Computed values

Compound & Space group & Case & Theory & Remark & Effective plasma frequency ω$_{p}$ from the DMFT optical spectral weight below 0.5 eV [eV] \\
\hline
β-pyrochlore CsW$_{2}$O$_{6}$ & - & double counting: following, kelvin: 600, wavelength: 633 & r2SCAN+DMFT at 600 K with no U on the anions, paramagnetic, from the conductivity under 0.5 eV & - & 1.82 \\
LiCu2Mn6Te9 & Pmmn & - & r2SCAN+DMFT at 600 K with no U on the anions and a fixed double counting, paramagnetic, from the conductivity under 0.5 eV & - & 1.87 \\
Zn$_{6}$Mn$_{5}$Ge$_{3}$N$_{14}$ & R3 & j: 0.85, double counting: fixed, bands: r2scan, kelvin: 600, wavelength: 5000 & r2SCAN+DMFT at 600 K with J = 0.85 eV, no U on the anions and a fixed double counting, paramagnetic, from the conductivity under 0.5 eV & - & 2.22 \\
KFe2Al3Te2 & P2/c & double counting: fixed, bands: r2scan, kelvin: 600, wavelength: 5000 & r2SCAN+DMFT at 600 K with no U on the anions and a fixed double counting, paramagnetic, from the conductivity under 0.5 eV & - & 2.06 \\
orthorhombic CaVO3 & Pnma & double counting: following, bands: r2scan, kelvin: 600, wavelength: 5000 & r2SCAN+DMFT at 600 K with no U on the anions, paramagnetic, from the conductivity under 0.5 eV & - & 3.30 \\
YTiRuO$_{6}$ & Pna2$_{1}$ & double counting: following, bands: r2scan, kelvin: 600, wavelength: 633 & r2SCAN+DMFT at 600 K with no U on the anions, paramagnetic, from the conductivity under 0.5 eV & as a metal, which may be false & 1.09 \\
Li$_{4}$Mn$_{2}$As$_{3}$ & Imm2 & double counting: fixed, bands: r2scan, kelvin: 600, wavelength: 5000 & r2SCAN+DMFT at 600 K with no U on the anions and a fixed double counting, paramagnetic, from the conductivity under 0.5 eV & - & 2.08 \\
Mg$_{3}$Ti$_{4}$N$_{7}$ & R3 & double counting: following, bands: r2scan, kelvin: 600, wavelength: 5000 & r2SCAN+DMFT at 600 K with no U on the anions, paramagnetic, from the conductivity under 0.5 eV & - & 2.94 \\
Mg$_{2}$MoN$_{3}$ & Cmcm & double counting: following, bands: r2scan, kelvin: 600, wavelength: 633 & r2SCAN+DMFT at 600 K with no U on the anions, paramagnetic, from the conductivity under 0.5 eV & - & 2.55 \\
Li$_{2}$MgMn$_{3}$GeAs$_{2}$ & P4/nmm & double counting: fixed, bands: r2scan, kelvin: 600, wavelength: 5000 & r2SCAN+DMFT at 600 K with no U on the anions and a fixed double counting, paramagnetic, from the conductivity under 0.5 eV & - & 2.30 \\
SrYTi$_{2}$O$_{6}$ & Pmn2$_{1}$ & double counting: following, bands: r2scan, kelvin: 600, wavelength: 5000 & r2SCAN+DMFT at 600 K with no U on the anions, paramagnetic, from the conductivity under 0.5 eV & - & 2.21 \\
Hf$_{4}$Co$_{4}$SnSb$_{3}$ & P$\bar{4}$3m & double counting: fixed, bands: r2scan, kelvin: 600, wavelength: 5000 & r2SCAN+DMFT at 600 K with no U on the anions and a fixed double counting, paramagnetic, from the conductivity under 0.5 eV & - & 2.38 \\
Pb2YRuO6 & C2/m & double counting: following, bands: r2scan, kelvin: 600, wavelength: 633 & r2SCAN+DMFT at 600 K with no U on the anions, paramagnetic, from the conductivity under 0.5 eV & as a metal, which may be false & 1.63 \\
Sr$_{4}$Ti$_{4}$O$_{11}$ & P4/mmm & double counting: following, bands: r2scan, kelvin: 600, wavelength: 633 & r2SCAN+DMFT at 600 K with no U on the anions, paramagnetic, from the conductivity under 0.5 eV & - & 2.38 \\
ordered MnFe$_{2}$Ge$_{0.25}$Si$_{0.75}$ & R$\bar{3}$m & - & r2SCAN+DMFT at 600 K with a fixed double counting, paramagnetic, from the conductivity under 0.5 eV & - & 2.76 \\
LiNi3O4 & Pm-3m & double counting: following, bands: r2scan, kelvin: 600, wavelength: 5000 & r2SCAN+DMFT at 600 K with no U on the anions, paramagnetic, from the conductivity under 0.5 eV & - & 2.69 \\
YTi$_{3}$O$_{6}$ & Ia$\bar{3}$ & double counting: following, bands: r2scan, kelvin: 600, wavelength: 633 & r2SCAN+DMFT at 600 K with no U on the anions, paramagnetic, from the conductivity under 0.5 eV & as a metal, which may be false & 2.05 \\
Sm4TaN5 & C2/m & double counting: following, kelvin: 600, wavelength: 555 & r2SCAN+DMFT at 600 K with no U on the anions, paramagnetic, from the conductivity under 0.5 eV & - & 4.61 \\
Nb3VO5 & P21/m & - & r2SCAN+DMFT at 600 K with no U on the anions, paramagnetic, from the conductivity under 0.5 eV & - & 4.02 \\
CuFe$_{4}$AlS$_{8}$ & P$\bar{4}$ & - & r2SCAN+DMFT at 600 K with no U on the anions and a fixed double counting, paramagnetic, from the conductivity under 0.5 eV & - & 3.03 \\
MnFeSi$_{2}$ & P2$_{1}$ & double counting: fixed, bands: r2scan, kelvin: 600, wavelength: 5000 & r2SCAN+DMFT at 600 K with a fixed double counting, paramagnetic, from the conductivity under 0.5 eV & - & 2.70 \\
CrTiO$_{3}$ & Cc & double counting: following, bands: r2scan, kelvin: 600, wavelength: 633 & r2SCAN+DMFT at 600 K with no U on the anions, paramagnetic, from the conductivity under 0.5 eV & as a metal, which may be false & 2.14 \\
Zn$_{6}$Mn$_{5}$Ge$_{2}$SiN$_{14}$ & P1 & double counting: fixed, bands: r2scan, kelvin: 600, wavelength: 5000 & r2SCAN+DMFT at 600 K with no U on the anions and a fixed double counting, paramagnetic, from the conductivity under 0.5 eV & - & 2.35 \\
Ni$_{2}$InO$_{4}$ & Fd$\bar{3}$m & u: 9.4, double counting: following, bands: r2scan, kelvin: 600, wavelength: 5000 & r2SCAN+DMFT at 600 K with U = 9.4 eV and no U on the anions, paramagnetic, from the conductivity under 0.5 eV & - & 2.33 \\
ErCoB$_{4}$ & Pbam & double counting: fixed, bands: r2scan, kelvin: 600, wavelength: 5000 & r2SCAN+DMFT at 600 K with a fixed double counting, paramagnetic, from the conductivity under 0.5 eV & - & 3.12 \\
ZnMn$_{4}$Fe$_{3}$N$_{8}$ & P$\bar{4}$m2 & j: 1.2, double counting: fixed, bands: r2scan, kelvin: 600, wavelength: 5000 & r2SCAN+DMFT at 600 K with J = 1.2 eV, no U on the anions and a fixed double counting, paramagnetic, from the conductivity under 0.5 eV & - & 3.63 \\
Pr$_{2}$Co$_{2}$Al & C2/c & double counting: fixed, bands: r2scan, kelvin: 600, wavelength: 5000 & r2SCAN+DMFT at 600 K with a fixed double counting, paramagnetic, from the conductivity under 0.5 eV & - & 3.87 \\
YTiO$_{3}$ & Pnma & double counting: following, bands: r2scan, kelvin: 600, wavelength: 633 & r2SCAN+DMFT at 600 K with no U on the anions, paramagnetic, from the conductivity under 0.5 eV & as a metal, which may be false & 0.46 \\
CsCo$_{2}$As$_{2}$ & P$\bar{3}$m1 & - & r2SCAN+DMFT at 600 K with no U on the anions and a fixed double counting, paramagnetic, from the conductivity under 0.5 eV & - & 3.17 \\
SrCoN & Cmcm & double counting: fixed, bands: r2scan, kelvin: 600, wavelength: 5000 & r2SCAN+DMFT at 600 K with no U on the anions and a fixed double counting, paramagnetic, from the conductivity under 0.5 eV & - & 2.12 \\
V$_{4}$O$_{9}$ & Pnma & - & r2SCAN+DMFT at 600 K with no U on the anions, paramagnetic, from the conductivity under 0.5 eV & - & 1.39 \\
MnFeAs2 & C2/m & double counting: fixed, bands: r2scan, kelvin: 600, wavelength: 5000 & r2SCAN+DMFT at 600 K with no U on the anions and a fixed double counting, paramagnetic, from the conductivity under 0.5 eV & - & 3.87 \\